First-principles data

Task: estimate the r²SCAN+rVV10 result for a sheet of 2H-WTe2 (P63/mmc) (4 layers).
Answer: ionization potential 4.8 eV

Task: estimate the PBE+D3(BJ) result for monoclinic NbMoS4 (C2/m, #12).
Answer: volume per atom 18 Å³ per atom

Task: estimate the DFT-PBE result for the (100) surface of AgCuAl (I4mm) (7.9 Å film) (remark: doubtful).
Answer: density of states within about 0.2 eV of the Fermi energy 0.294 states/eV per atom

Task: estimate the DFT (LDA) result for germanium on the arsenic site (Ge(As)) (next to 1 Al and 3 Ga) in monoclinic Ga2AlSbAs2 (Cm, #8) (doped with 12.5% germanium).
Answer: theoretical HOMO-LUMO energy gap ΔEHL 0.000 eV

Q: What does DFT-PBE give for orthorhombic SnSi3 (Fmm2, #42)?
A: The formation energy per atom is 0.2 eV/atom.

Experimentally, Au (Fm-3m) has a mean surface energy of 1.41 J/m² (at melting point, in vacuum, zero creep).
Task: estimate the rSCAN result for the (001) facet of gold (d_slab = 10.2 Å) (remark: doubtful: it includes the strain energy of another functional's geometry).
Answer: specific surface energy 1.0 J m⁻²

Task: estimate the DFT-r2SCAN result for a neutral missing silicon atom (v(Si)) (site 4 of 6) in trigonal Si6Ge5Sn (P3m1, #156) (supercell of 36 atoms) (remark: doubtful: the moment doesn't fit the electron count, so bands are partly filled on this k-mesh).
Answer: total magnetization of the cell 0.666 Bohr magnetons and largest atomic spin magnetic moment 0.056 Bohr magnetons

Q: What does PET-OMat-S (machine-learned potential) give for the (11-20) facet of hexagonal manganese(II) telluride (P6_3/mmc, #194) (d_slab = 8.4 Å) (remark: not the ground state)?
A: The specific surface energy is 0.4 J m⁻².

Q: What does DFT-PBE give for the (100) surface of FeB-type TiSi (Pnma) (6.5 Å film) (remark: doubtful)?
A: The density of states within about 0.2 eV of the Fermi energy is 0.555 states/eV per atom.

Q: What does optB88-vdW give for monoclinic SrHfRu4Si4 (C2/m, #12)?
A: The theoretical electronic band gap is 0.0 eV.

Q: What does rSCAN give for a neutral missing carbon atom (v(C)) in trigonal Ge3Si2C (P3m1, #156) (24-atom supercell, elemental reference states) (remark: doubtful: it includes the strain energy of another functional's geometry)?
A: The formation energy E_f is -1.4 eV.

Q: What does DFT-r2SCAN give for the (100) facet of tetragonal RhNiAs (P4/nmm, #129) (d_slab = 7.1 Å)?
A: The density of states within about 0.2 eV of the Fermi energy is 0.586 states/eV per atom.

Q: What does DFT (LDA) give for a 2D sheet of monoclinic Hf2ZrS6 (C2/m, #12) (1-layer)?
A: The ionization potential is 6.5 eV.

Q: What does PBE+D3(BJ) give for GeC3O8 (C2)?
A: The theoretical largest energy gap near the Fermi level is 4.196 eV and the theoretical HOMO-LUMO energy gap ΔEHL is 4.196 eV.

Q: What does DFT-PBE give for a neutral missing aluminum atom (v(Al)) (next to 6 Al and 6 Cu) in η2-AlCu (C2/m, #12) (supercell of 30 atoms)?
A: The average outward displacement of the defect's nearest neighbors is -0.055 angstrom and the maximum host-atom displacement Δr_max is 0.143 angstrom.

Q: What does rev-vdW-DF2 give for the (010) facet of orthorhombic Rb2NiTe2 (Immm, #71) (d_slab = 8.2 Å)?
A: The CBM depth below vacuum is 3.0 eV.

Task: estimate the r²SCAN+D4 result for a neutral missing aluminum atom (v(Al)) (site 2 of 2) in monoclinic In3Al2P2As3 (Cm, #8) (supercell of 30 atoms) (remark: doubtful: the moment doesn't fit the electron count, so bands are partly filled on this k-mesh).
Answer: total magnetization of the cell 1.667 Bohr magnetons and largest atomic spin magnetic moment 0.260 Bohr magnetons

Task: estimate the SevenNet-0+D3(BJ) (machine-learned potential) result for monoclinic Bi4Sb4S6Te3Se3 (Pm, #6).
Answer: formation energy per atom -0.3 eV/atom

Q: What does PBEsol+D3(BJ) give for the (10-11) surface of Cu2Al3 (P-3m1) (8.8 Å film)?
A: The theoretical electronic band gap is 0.0 eV.

Q: What does DFT-PBEsol give for the (11-20) facet of trigonal InGaAsSb (P3m1, #156) (d_slab = 6.4 Å)?
A: The CBM depth below vacuum is 4.6 eV.

Task: estimate the DFT-r2SCAN result for a neutral missing indium atom (v(In)) in CuPt-ordered InGaAs2 (28-atom supercell, elemental reference states) (remark: doubtful).
Answer: formation energy E_f 3.5 eV

Task: estimate the DFT-r2SCAN result for the (110) facet of D03 Fe3Ga (d_slab = 8.0 Å).
Answer: density of states within about 0.2 eV of the Fermi energy 0.715 states/eV per atom, spin polarization around the Fermi energy -49.25 % and largest atomic spin magnetic moment 2.793 Bohr magnetons

Task: estimate the DFT-PBE result for the (100) facet of tetragonal Lu2Si3N4O3 (P-42_1m, #113) (d_slab = 11.4 Å).
Answer: ionization potential 4.7 eV

Task: estimate the HSE06@PBE result for a sheet of Au2WS4 (P-42m) (1 layer).
Answer: ionization potential 5.5 eV